trigonal Ta₂Si₃C₅ in P3m1 (-2.25% uniaxial strain along [0001], other dimensions held) was studied in r2SCAN (remark: without LO-TO splitting), where its highest-frequency Γ mode without LO–TO splitting equals 858 cm-1.
orthorhombic Pd₅PtGe₃ in Amm2 was studied in PBEsol, where its DOS within ~0.4 eV of E_F equals 0.233 states/eV per atom, its Voigt–Reuss–Hill shear modulus equals 47.11 GPa, its Hill-averaged Young's modulus equals 130.3 GPa, its highest Gamma-point phonon wavenumber of the calculated cell equals 243.0 cm-1, its Pt₂Ge–Pd₂Ge mixing energy (P6̄2m endmembers as reference) equals -15.14 meV per atom and its Poisson's ratio ν_H in the Hill approximation equals 0.383.
monoclinic CsI₂ in C2/m (-1% biaxial strain in the (100) plane) was studied in r²SCAN+D3(BJ), where its theoretical bandgap energy equals 1.84 eV.
Within evGW0@PBEsol, CaGeO3 perovskite in Pnma (-2.25% biaxial strain in the (100) plane, other dimensions held) is found to have a theoretical bandgap energy of 5.08 eV.